According to LAK on r2SCAN geometries, an O atom (bonded to 1 In, 2 Ga and 1 Zn; 3.65 Å from the defect) at an O vacancy holding two H (charge +2; as one H on metal and a hydroxyl; the missing O was bonded to 1 Ga and 3 Zn; nearest metals Zn at 1.8 Å, Zn at 1.9 Å, Zn at 2.7 Å, Ga at 3.1 Å and In at 3.4 Å) in a-InGaZnO4 (remark: such values missed their lab check; a learned potential made the glass) has a C_Q (e²qQ/h) of ¹⁷O of 2.99 MHz.
According to RPBE//r2SCAN+rVV10, the reaction Hf(acac)2* + F* + Sn(acac)2(g) → Hf(acac)3* + SnF(acac)(g) at a top Hf atom (originally bonded to 6 F) on HfF4(100) (1.52 nm² cell) (remark: not checked against measurements; a state may be metastable) has a reaction energy of the ligand's uptake of 1.86 eV.